Computed values

Crystal	Method	Remark	Surface stress change [N/m]
F/Si(111)	VASP (PBE)	counted from the hydrogen-terminated face	-0.382
silicon (111) functionalized with a 2:1 mixed monolayer of bromine and CN	our DFT code (LDA)	counted from the hydrogen-terminated face	-0.0812
⅓ H + ⅓ NC + ⅓ OH on the C face of 3C-SiC(111)	VASP (PBE)	counted from the hydrogen-terminated face	-0.482
(111) diamond surface with 2/3 ML H and 1/3 ML F coverage at a strain of −1.5%	PBEsol	counted from the hydrogen-terminated face	0.0317
CH3 on Ge(111) at +0.5% strain	PBEsol	counted from the hydrogen-terminated face	-0.00305
⅔ P + ⅓ CN on Ge(111)	PBEsol	counted from the hydrogen-terminated face	3.00
C-face 3C-SiC(111) with 1/3 ML each of CN, F and P under −1.5% strain	PBEsol	counted from the hydrogen-terminated face	-4.21
Br on the Si face of 3C-SiC(111) at −2% strain	our DFT code (LDA)	counted from the hydrogen-terminated face	-10.7
−0.5%-strained Si-face 3C-SiC(111) terminated with H, OLi and SiH3 in a 1:1:1 ratio	PBEsol	counted from the hydrogen-terminated face	-0.296
⅔ I + ⅓ OCH3 on Si(111) at −1.5% strain	our DFT code (LDA)	counted from the hydrogen-terminated face	-0.920
⅔ CN + ⅓ SiH3 on the C face of 3C-SiC(111)	PBEsol	counted from the hydrogen-terminated face	-5.10